Computed values

r2SCAN+rVV10 gives a 4-atom Ta cluster on the bare NiAl(110) surface (most stable horizontal arrangement) a shortest Ta-Ta bond length in the cluster of 2.54 angstrom, a shortest distance to a surface Ni atom of 2.35 angstrom, a cluster charge by Bader (QTAIM) partitioning of -0.26 e, a net spin magnetization of the cluster by Hirshfeld partitioning of 0.0 μB and an E<sub>adh</sub>, frozen free-cluster reference (positive = bound) of 11.82 eV. GGA-PBEsol gives a 5-atom Ta cluster on bare RuAl(110) (lowest heaped or upright form) a shortest Ta-Ta bond length in the cluster of 2.67 angstrom, a shortest distance to a surface Ru atom of 2.48 angstrom, a cluster charge by Bader (QTAIM) partitioning of 1.05 e, a net spin magnetization of the cluster by Hirshfeld partitioning of 0.0 μB and an E<sub>adh</sub>, frozen free-cluster reference (positive = bound) of 18.08 eV.